CCSD(T)//ωB97X-D3(BJ) run on gas-phase formation of TiHF3 and SiHCl2F from TiF4 and SiH2Cl2 via ligand exchange (remark: not checked against measurements; its basis overbinds saddles with such heavy atoms, so the barrier is probably too low) finished: activation enthalpy ΔH‡ at 298 K for the singlet pathway from isolated reactants = 88.1 kJ mol⁻¹
ωB97M-V//ωB97X-D3(BJ) run on insertion reaction SiHCl3 + SiF2 → SiHF2SiCl3 in the gas phase (remark: this method missed its lab check on activation energies) finished: activation enthalpy ΔH‡ at 298 K for the singlet pathway from isolated reactants = 128.7 kJ mol⁻¹
PBE0-D3(BJ) run on gas-phase reaction AlEt2Cl → AlHEtCl + C2H4 (remark: the same calculation in ωB97M-V missed its lab check; the saddle lies below the separated products) finished: single-step barrier height in enthalpy at 298 K = 132.3 kJ mol⁻¹, single-step entropy of the transition state relative to the reactants at 298 K and 1 bar = -13 J/(mol K)
CCSD(T)//PBE0-D3(BJ) run on gas-phase reaction GaMe2(tBu) → GaHMe2 + Me2C=CH2 (remark: the same calculation in ωB97M-V missed its lab check) finished: single-step barrier height in enthalpy at 298 K = 148.1 kJ mol⁻¹
PW6B95-D3(BJ)//ωB97X-D3(BJ) run on gas-phase abstraction Pt(MeCp)(CH3)3 + CH3 → Pt(MeCp)(CH2)(CH3)2 + CH4 (remark: the same calculation in ωB97M-V missed its lab check on activation energies) finished: 298 K activation enthalpy for the doublet channel measured from the separated-reactant asymptote = 34.2 kJ mol⁻¹
r²SCAN+rVV10//PBE0-D3(BJ) run on gas-phase reaction cyclo[C(CH(CH3)2)CH2CH2CH(CH3)CH2CH] → cyclo[C(CH(CH3)2)CHCH2CH(CH3)CHCH] + H2 (remark: the same calculation in ωB97M-V missed its lab check on main-group barriers) finished: activation enthalpy of an individual reaction step at 298 K = 233.8 kJ mol⁻¹
ωB97M-V//PBE0-D3(BJ) run on gas-phase reaction Sn(NEt2)2 → Sn(NHEt)(NEt2) + C2H4 (remark: not checked against measurements) finished: single-step barrier height in enthalpy at 298 K = 255.0 kJ mol⁻¹, single-step barrier height in Gibbs free energy at 298 K and 1 bar = 256 kJ mol⁻¹, single-step barrier height in Gibbs free energy at 500 K and 1 bar = 256 kJ mol⁻¹, single-step barrier height in Gibbs free energy at 700 K and 1 bar = 255 kJ mol⁻¹
ωB97M-V//ωB97X-D3(BJ) run on the gas-phase silylation WH2Cp2 + Si2H6 → WH(SiH3)Cp2 + SiH4 (remark: not checked against measurements; a lower saddle may exist) finished: activation enthalpy ΔH‡ at 298 K for the singlet pathway from isolated reactants = 185.0 kJ mol⁻¹